DFT results

gas-phase reaction Ti(iBu)4 → TiH(iBu)3 + Me2C=CH2 by ωB97M-V//PBE0-D3(BJ) (remark: not checked against measurements) -> reaction enthalpy at 298 K 120.0 kJ mol⁻¹, Gibbs energy change on reaction at 298 K and 1 bar 69 kJ mol⁻¹, Gibbs energy change on reaction at 500 K and 1 bar 31 kJ mol⁻¹, Gibbs energy change on reaction at 700 K and 1 bar -7 kJ mol⁻¹
gas-phase reaction SiCl(CH3)3 → Si(CH2)(CH3)2 + HCl by CCSD(T)//PBE0-D3(BJ) (remark: not checked against measurements) -> reaction enthalpy at 298 K 320.2 kJ mol⁻¹
gas-phase reaction Co(acac)3 + H2O → Co(OH)(acac)2 + Hacac, acac: acetylacetonato by r²SCAN-D4//PBE0-D3(BJ) (remark: not checked against measurements; a ground state's spin is unsure) -> reaction enthalpy at 298 K 130.4 kJ mol⁻¹
the gas-phase reaction SiCl3(CH2CH2CH3) + SiH(NH2)3 → SiHCl2(CH2CH2CH3) + SiCl(NH2)3, second reactant: a molecular model of a hydride on nitride; surface modeled: silicon nitride by ωB97M-V//ωB97X-D3(BJ) (remark: not checked against measurements) -> enthalpy of reaction at 298 K -17.9 kJ mol⁻¹, reaction Gibbs energy ΔrG at 100 °C and 1 bar -19.2 kJ mol⁻¹, reaction Gibbs energy ΔrG at 200 °C and 1 bar -19.6 kJ mol⁻¹, reaction Gibbs energy ΔrG at 300 °C and 1 bar -20.0 kJ mol⁻¹, reaction Gibbs energy ΔrG at 400 °C and 1 bar -20.5 kJ mol⁻¹
gas-phase reaction TeF2 + NH3 → TeF(NH2) + HF by ωB97M(2)//PBE0-D3(BJ) (remark: not checked against measurements) -> reaction enthalpy at 298 K -10.4 kJ mol⁻¹
gas-phase reaction SiCl(CH3)3 + Si(OH)2(OSiH3)2 → Si(CH3)3(OSi(OH)(OSiH3)2) + HCl, second reactant: a molecular model of a geminal silanol; surface modeled: silica by PBE0-D3(BJ)//ωB97X-D3(BJ) (remark: not checked against measurements) -> enthalpy of reaction at 298 K -14.5 kJ mol⁻¹
gas-phase reaction CH2CHCCH → CHCHCCH + H by ωB97M-V//PBE0-D3(BJ) (remark: not checked against measurements) -> reaction enthalpy at 298 K 473.7 kJ mol⁻¹
gas-phase reaction ZnH(NHtBu) → ZnH(NH2) + Me2C=CH2 by CCSD(T)//PBE0-D3(BJ) (remark: not checked against measurements) -> reaction enthalpy at 298 K 68.8 kJ mol⁻¹
gas-phase reaction AlH2(iPr-amd) → AlH(iPr-amd) + H, iPr-amd: N,N'-diisopropylacetamidinate by r²SCAN+rVV10//PBE0-D3(BJ) (remark: not checked against measurements) -> reaction enthalpy at 298 K 347.8 kJ mol⁻¹
the gas-phase reaction Hf(MeCp)2Me(OMe) + HF → Hf(MeCp)2F(OMe) + CH4 by ωB97M-V//PBE0-D3(BJ) -> reaction enthalpy at 298 K -205.8 kJ mol⁻¹, Gibbs energy change on reaction at 298 K and 1 bar -206 kJ mol⁻¹, Gibbs energy change on reaction at 500 K and 1 bar -206 kJ mol⁻¹, Gibbs energy change on reaction at 700 K and 1 bar -204 kJ mol⁻¹
gas-phase reaction SbEt3 → SbHEt2 + C2H4 by PBE0-D3(BJ) (remark: not checked against measurements) -> reaction enthalpy at 298 K 120.9 kJ mol⁻¹, molar reaction entropy Δ_rS_m at 298 K and 1 bar 163 J/(mol K)
the gas-phase oxygen transfer RhCl(PF3) + N2O → RhOCl(PF3) + N2 by CCSD(T)//ωB97X-D3(BJ) (remark: the same calculation in ωB97M-V missed its lab check on transition metals' reaction enthalpies; a large T1 diagnostic) -> enthalpy of reaction at 298 K -184.5 kJ mol⁻¹